Simulation summary

BHCl adsorbed on W(110) by rev-vdW-DF2 -> shortest bond from adsorbate B to surface W 2.15 Å, shortest bond from adsorbate H to surface W 1.93 Å, shortest bond from adsorbate Cl to surface W 2.89 Å, B-H bond length within the adsorbate 1.29 Å, B-Cl bond length within the adsorbate 1.80 Å
gas-phase reaction Zn(NMe2)2 → ZnH(NMe2) + MeN=CH2 by r²SCAN-D4//PBE0-D3(BJ) (remark: not checked against measurements) -> activation enthalpy at 298 K (one step) 162.0 kJ/mol
hydroxylated HfO2 (monoclinic) (-111), 2.3 terminal + 2.3 bridging OH/nm^2, reaction O-HfI3* + H2O → O-HfI2(OH)* + HI (co-reactant's ligand exchange; following O-H* + HfI4 → O-HfI3* + HI; the grafted Hf is bonded to two O and one OH of the surface), cell cross-section 1.31 nm² parallel to the surface by transition-state theory on RPBE//r²SCAN+rVV10 (remark: r2SCAN+rVV10 missed its lab check on barriers; the barrier may be largely the molecule's release from another site; the products lie above the transition state) -> log10 of the rate of crossing the barrier in s⁻¹ (from the gas at 1 Torr, per free site, 400 °C) 0.3, log10 of the rate constant of crossing the barrier in s⁻¹ (from the adsorbed state, 100 °C) -2.6, log10 of the rate constant of crossing the barrier in s⁻¹ (from the adsorbed state, 200 °C) 0.8, log10 of the rate constant of crossing the barrier in s⁻¹ (from the adsorbed state, 300 °C) 3.1, log10 of the rate constant of crossing the barrier in s⁻¹ (from the adsorbed state, 400 °C) 4.7
V_O + H near the interface of a-Al2O3 on a-InGaZnO4, 2.0 Å into the a-Al2O3 from interface 2 by r²SCAN (remark: one site in one model; a lower structure may be missing; the passivant doesn't stay bonded at the defect; a nearby site is lower; a lower state of another sort isn't counted; includes a wider rearrangement of the stack; not checked against measurements) -> binding energy (positive if bound) relative to a free H atom (Fermi level at the VBM of amorphous InGaZnO4) 4.43 eV, binding energy (positive if bound) relative to a free H atom (Fermi level at mid-gap of amorphous InGaZnO4) 3.68 eV, binding energy (positive if bound) relative to a free H atom (Fermi level at the CBM of amorphous InGaZnO4) 2.92 eV
reaction Rh(Me-amd)* + O* → Rh* + CH3NC(CH3)(O)NCH3* on Rh(111), Me-amd: N,N'-dimethylacetamidinate by RPBE//rev-vdW-DF2 (remark: this method puts whole depositions too far uphill) -> reaction energy (each species adsorbed separately) 1.17 eV
amorphous InGaZnO4 (a-InGaZnO4), O atom (bonded to 1 In and 3 Zn; 3.37 Å from the defect) at an O vacancy (charge 0; the missing O was bonded to 1 In, 1 Ga and 2 Zn; nearest metals Ga at 1.5 Å, Zn at 1.7 Å, In at 2.3 Å, Zn at 2.6 Å and Zn at 3.3 Å) by r²SCAN (remark: such values missed their lab check; a learned potential made the glass; the sign means little, as η is near 1) -> quadrupole coupling C_Q of ¹⁷O -1.81 MHz, field-gradient asymmetry η 0.95
H-precovered Si(001)-(2×1), reaction site excepted, with one Sn atom as the nearest non-bonded top-layer neighbour of like type, reaction Cl* + H* → HCl(g) (recombinative desorption) at neighbouring atoms of two dimers in one row (Si-Cl and Si-H), cell cross-section 2.36 nm² parallel to the surface by r²SCAN+rVV10 (remark: not checked against measurements) -> reaction energy (to the separated products) 3.18 eV
aqueous-phase reaction [Zr(OH)2(H2O)6]²⁺ + C3H4O4 → [Zr(C3H3O4)(OH)(H2O)5]²⁺ + 2 H2O, ligand, in any protonation state: malonate by ωB97M-V/SMD//B3LYP-D4 with 12 explicit outer waters (remark: not checked against measurements, and ωB97M-V/SMD's mean absolute error on binding constants is 1.8 log units) -> log10 of the equilibrium constant at 25 °C 1.0, standard Gibbs energy of reaction at 25 °C -5.5 kJ/mol